Computed values

| Crystal | Space group | Theory | Computed minimum direct energy gap [eV] |
|---|---|---|---|
| Be2Gd2MgO10Si2 | P2_1/c | hybrid DFT (HSE06) | 6.73 |